In experiments on AlAs (phase not stated), the electronic permittivity is 8.16 (printed as refractive index squared). We ran DFT-LDA on WZ aluminium arsenide and found that its lowest optical phonon at the zone centre (negative if imaginary) is 67.96 cm⁻¹ and its mean electronic relative permittivity is 9.473.

When Co3Se4 in C2/m is calculated with GGA-PBEsol, the density of states within about 0.2 eV of the Fermi level is 0.794 states/eV per atom, the spin polarisation near the Fermi level is -9.60 % and the largest spin moment on one atom is 0.162 μB.

When VH in Fm-3m (on the lattice of NiH) is calculated with GGA-PBEsol, the density of states within about 0.2 eV of the Fermi level is 0.673 states/eV per atom, the mean Fermi velocity is 3.731 10⁵ m/s, the elastic constant C11 is 408.7 GPa, the elastic constant C12 is 421.8 GPa and the elastic constant C44 is -63.15 GPa.

We ran vdW-DF-cx on Hf3 S2 Se8 V2 in P3m1 and found that its density of states within about 0.4 eV of the Fermi level is 0.401 states/eV per atom, its spin polarisation near the Fermi level is 64.77 % and its largest spin moment on one atom is 1.337 μB.

When Bi1 In2 La1 O6 in P-3m1 (-2.4% (0001) biaxial strain, out-of-plane dimension fixed) is calculated with PET-OMat-S (machine-learned potential), the energy relative to the unstrained cell is 17.95 meV/atom and the mean in-plane stress, positive in tension is -8.009 GPa.

When La2Ti2O7 (lanthanum dititanate) in Cmc21 is calculated with GGA-PBE (remark: doubtful: it includes the strain energy of another functional's geometry), the energy of formation is -3.30 eV per atom.

When TiSe (titanium(II) selenide) in P63/mmc (under biaxial strain of -2.4% in the (0001) plane) is calculated with r2SCAN+rVV10, the calculated band gap is 0.00 eV.

When rock salt scandium monocarbide in Fm-3m is calculated with r²SCAN, the volume is 12.8 Å³ per atom.